| Crystal | Case | Functional | Remark | Result |
|---|---|---|---|---|
| Cu substituting for Co at the Σ11 (113)[1-10] symmetric tilt grain boundary in fluorite CoSi2 | 1.07 solute atoms per nm² | PBEsol | not checked against measurements; the solute's site lies off the boundary plane | segregation energy from the same sort of site in bulk CoSi2 (negative if bound) at the most stable site -0.04 eV |
| SiH2I2 on the wurtzite ZnO(10-10) facet, hydroxylated with 3.0 terminal and 3.0 bridging OH per nm² and carrying 3.0 H2O per nm² | coverage 0.75 per nm², intact | r²SCAN+rVV10 | at best metastable, as a reacted form is lower in r2SCAN+rVV10 | net QTAIM charge of the adsorbate 0.16 e; ΔE_vac on adsorption 0.60 eV |
| Pb at the Σ5 (210)[001] symmetric tilt grain boundary in fcc Al | substituting for Al 1.3 Å from the boundary plane, one solute atom per 0.89 nm² | r2SCAN | this method missed its lab check | segregation energy relative to a substitutional site in bulk Al (negative = favorable segregation) -0.70 eV |
| gas-phase ion-pair formation e⁻ + LaCl2(NMe2) → LaCl2⁺ + NMe2⁻ + e⁻ | - | CCSD(T)//ωB97X-D3(BJ) | not checked against measurements | thermodynamic threshold energy at 0 K 9.23 eV |
| amorphous TiO2 with 4.1 OH per nm² | reaction [C4H9S]* + MoO2Cl2 → Cl* + [C4H9S]MoO2Cl at a full inhibitor layer of butanethiol (bound by BuSH + OH* → C4H9S* + H2O; 2.7 per nm²), less one molecule per cell,, 1.46 nm² cell, gas at 10 Pa | transition-state theory on HSE06-D3(BJ)//r²SCAN+rVV10 | not checked against measurements; no saddle was found; one patch of a glass that a learned potential made; the products lie above the transition state; with estimated vibrations | log10 of the reactive sticking probability at 400 °C 0.0 |
| HCl adsorbed on fluorinated β-Ga2O3(010), with 2.9 terminal F and 8.7 bridging F per nm² | coverage 0.73 per nm², intact | RPA+rSE@PBEsol//r²SCAN+rVV10 | not checked against measurements; partly dissociated, with a bond stretched by over 18%; the surface is metastable, as it has a lower form | E_ad (negative values indicate attraction to the surface) -0.79 eV |
| (110) surface of Pca2_1 Hf0.5Zr0.5O2 | polar axis c, with water at a chemical potential of -1.0 eV from a free molecule's energy at 0 K, lowest termination found | r²SCAN+rVV10 | this method missed its lab check | surface energy 0.99 J/m² |
| gaseous Ni(CNMe) | name: (methyl isocyanide)nickel | ωB97X-D3(BJ) | - | Hirshfeld charge on Ni -0.04 e; Hirshfeld charge on the methyl isocyanide ligand 0.04 e |